Simulation summary

crystal, system, method, remark, stable charge state at the VBM of amorphous Hf₀.₅Zr₀.₅O₂ [e], charge state of lowest formation energy at the conduction band minimum of amorphous Hf₀.₅Zr₀.₅O₂ [e]
oxygen vacancy near the a-Hf₀.₅Zr₀.₅O₂/a-SiO₂ interface, "z = 0.3 Å into amorphous Hf₀.₅Zr₀.₅O₂, with z = 0 at interface 1", TASK, one site in one model; shallow levels aren't counted; a lower structure may be missing, 2, 0.00